DFT results

| Formula | Space group | Method | Remark | Energy relative to the I4̄ ordering [meV/atom] |
|---|---|---|---|---|
| orthorhombic ZnGa₂Te₄ | Ama2 | HSE06+D3(BJ) | doubtful: it includes the strain energy of another functional's geometry | 17.07 |